Simulation summary

monoclinic Au3Ag7In2 (P2/m, #10), Sn_In, 1 in every 4 substituted by HSE06 => near-Fermi-level density of states (DOS, window half-width ≈ 0.4 eV) 0.269 states/eV per atom
rhombohedral VS2 (vanadium(IV) sulfide) (R3m, #160) by r²SCAN+D3(BJ) => B_0 50 GPa
orthorhombic RbTe (Pbam, #55), Sr_Rb, 1 in every 16 substituted by LDA (remark: doubtful: it includes the strain energy of another functional's geometry) => energy of substitution -0.7 eV
(111)-oriented cubic Cs2PoI6 surface (Fm-3m, #225), 20.3 Å thick by r²SCAN => ionisation energy 6.0 eV
trigonal VHfTaC3 (P3m1, #156), neutral Vac_Hf, 24-atom simulation cell by MVS => near-Fermi-level density of states (DOS, window half-width ≈ 0.4 eV) 0.321 states/eV per atom
h-tungstic oxide (P6/mmm, #191), Ag_W, 16.7% Ag substitution by r²SCAN+rVV10 (remark: doubtful: the moment doesn't fit the electron count, so bands are partly filled on this k-mesh) => net μ_spin per cell 1.222 Bohr magnetons, max. atomic spin moment m_s 0.118 Bohr magnetons
monoclinic Sn3Si5C3Ge5 (Pm, #6), neutral V_Si (site 2 of 5), 32-atom simulation cell by r²SCAN => largest displacement magnitude among host-lattice atoms 0.398 Å
triclinic Ga6AlSb7 (P1, #1), neutral Ga_Sb (site 2 of 7), 28-atom simulation cell, with respect to the elemental phases by HSE06 (remark: doubtful: it includes the strain energy of another functional's geometry) => formation enthalpy 1.9 eV
orthorhombic Co3IrAlGa3 (Pmmm, #47) by r²SCAN (remark: doubtful: the cells may be in different spin or electronic states, so their differences needn't come from the stated change) => near-Fermi-level density of states (DOS, window half-width ≈ 0.4 eV) 0.481 states/eV per atom, G_Hill 94.85 GPa, isotropic Young's modulus in the Voigt–Reuss–Hill (VRH) scheme 247.7 GPa, mixing enthalpy with respect to Pmmm Co3IrAl4 and Pmmm Co3IrGa4 28.34 meV per atom
trigonal TaSnS2Se2 (P-3m1, #164), Br_S, 1 in every 8 substituted by PBEsol (remark: doubtful: it includes the strain energy of another functional's geometry) => energy of substitution 0.1 eV
Y2AuZn7 (C222), In substituting for Zn (site 2 of 5), 1 in 21 by HSE06 => energy of substitution -0.2 eV
rhombohedral Y3MoO6 (R-3, #148), Ti_Y, 8.33% Ti substitution by LDA+U => net μ_spin per cell 13 Bohr magnetons, max. atomic spin moment m_s 2.316 Bohr magnetons
La3MnAlS7 (P63) by HSE06 (remark: not the ground state) => ΔE_f -2.0 eV per atom
(11-20)-oriented hexagonal Mn2IrN surface (P-6m2, #187), 6.6 Å thick by HSEsol => max. atomic spin moment m_s 3.780 Bohr magnetons
tetragonal ZrTiAg (P4/nmm, #129) by LDA => V/N 18 Å³ per atom
(11-20)-oriented hexagonal Zr2NiP2 surface (P63/mmc, #194), 3.7 Å thick by PBEsol => calculated E_g 0.0 eV